First-principles data

tetragonal HfZrO₄ [P4̄m2], +3% axial strain along [110] at fixed cross-section | GW (G0W0@PBE) | calculated lowest direct band-gap energy E_dir: 5.655 eV
BaCaC2O6 [R-3m] | WC | calculated lowest direct band-gap energy E_dir: 4.269 eV